Computed values

Task: estimate the ωB97X-D3(BJ) result for gaseous MgCp(OtBu)⁺ (doublet, cation of: (tert-butoxo)(cyclopentadienyl)magnesium).
Answer: Hirshfeld partial charge on magnesium 0.67 e, q_Hirshfeld(Cp) -0.06 e, t-butoxide ligand charge (Hirshfeld) 0.39 e, Mg Hirshfeld spin population 0.02, integrated spin density on the cyclopentadienyl moiety (Hirshfeld partitioning) 0.01 and spin population on t-BuO (Hirshfeld) 0.97